When In substituting for Ge in Ba2GeAs2 [P21/c] (1 in 8) is calculated with DD-PBE0, the computed HOMO-LUMO energy gap ΔEHL is 0.388 eV, the net μ_spin per cell is 1 μB and the maximum spin magnetic moment on a single atom is 0.082 μB.
We ran PBEsol on PbSnSeTe [P2/m] and found that its computed HOMO-LUMO energy gap ΔEHL is 0.000 eV.
We ran WC on the point defect Au_Ni in cubic nickel monoxide (12.5% Au-doped) (remark: not the ground state; doubtful: the moment doesn't fit the electron count, so bands are partly filled on this k-mesh) and found that its computed HOMO-LUMO energy gap ΔEHL is 0.000 eV.
We ran HSE06 on the point defect V_In (q = 0) (site 1 of 7) in In7P2As2Sb3 [P1] (calculated in a cell of 28 atoms) and found that its computed HOMO-LUMO energy gap ΔEHL is 0.000 eV.
We ran SCAN+rVV10 on In4AlP4Sb [Cm] and found that its computed HOMO-LUMO energy gap ΔEHL is 0.000 eV.
When the point defect N_O (next to 1 W) in ordered BaW0.5Mo0.5O4 [I-4] (1 out of 16) is calculated with DD-RSH-CAM, the computed HOMO-LUMO energy gap ΔEHL is 4.119 eV, the net μ_spin per cell is 1 μB and the maximum spin magnetic moment on a single atom is 0.664 μB.
We ran PBEsol on the point defect V_Sn (q = 0) in copper zinc tin sulfide [I-4] (calculated in a cell of 32 atoms) and found that its computed HOMO-LUMO energy gap ΔEHL is 0.000 eV.
We ran HSE06 on the point defect Sn_Al in CuAlSTe [I2_12_12_1] (1 out of 8) and found that its computed HOMO-LUMO energy gap ΔEHL is 0.000 eV.
We ran r2SCAN on the point defect F_i (q = 0) in ordered Sn0.5Ge0.125Si0.375 [Amm2] (calculated in a cell of 32 atoms) and found that its computed HOMO-LUMO energy gap ΔEHL is 0.000 eV.
When the point defect Bi_P (site 2 of 2) in ordered NbAs0.5P0.5 [C2] (1 out of 9) is calculated with HSE06, the computed HOMO-LUMO energy gap ΔEHL is 0.000 eV.
When the point defect V_P (q = 0) in ordered Cs0.5K0.5CdP [P-3m1] (calculated in a cell of 24 atoms) is calculated with r²SCAN0 (remark: doubtful), the computed HOMO-LUMO energy gap ΔEHL is 0.000 eV, the net μ_spin per cell is 0.500 μB and the maximum spin magnetic moment on a single atom is 0.043 μB.
We ran HSE06 on the point defect Pd_Se (q = 0) in YPd3Se4 [Pm-3n] (calculated in a cell of 32 atoms) and found that its computed HOMO-LUMO energy gap ΔEHL is 0.000 eV.
When AlCo7Si8 [P1] (close pair) is calculated with r²SCAN+rVV10, the computed HOMO-LUMO energy gap ΔEHL is 0.000 eV.
We ran PBEsol on the point defect H_i (q = 0) in CaCoOS [Cmc2_1] (calculated in a cell of 32 atoms) (remark: doubtful: the moment doesn't fit the electron count, so bands are partly filled on this k-mesh) and found that its computed HOMO-LUMO energy gap ΔEHL is 0.000 eV.
We ran LDA on PbPdF4 [I4/mcm] and found that its computed HOMO-LUMO energy gap ΔEHL is 0.750 eV.
When the point defect Au_Cu in copper(II) tantalate [Imm2] (1 out of 4) is calculated with PBE0 (remark: doubtful: the k-mesh, or the interpolation on it, may be too coarse), the computed HOMO-LUMO energy gap ΔEHL is 0.418 eV.